| Compound | Symmetry | System | Method | Remark | Result |
|---|---|---|---|---|---|
| tantalum disilicide | P6222, No. 180 | vacancy-mediated palladium diffusion, substituting for Si, as a complex with a vacant Si site | RPBE on r2SCAN geometries | not checked against measurements; activation energies built on it missed their lab check | diffusion barrier along [001] 0.68 eV; Em (3D), upper bound 1.08 eV; E_saddle,max (solute hops) − E_min (solute–vacancy pair) 0.62 eV |
| MoO2Br2(ads) on CH3-precovered Mo(321) with a CH3 areal density of 7.2 × 10^14 cm⁻² | - | supercell area of 1.11 nm² | rev-vdW-DF2 | this method missed its lab check on clean surfaces; the layer rearranges into a higher form than its reference, and a lower one may exist; an adsorbed state may be short-lived; it may split as it lands; the search may have missed a lower arrangement of the layer | change in E_ads with respect to the pristine surface (positive = less strongly bound) 2.83 eV |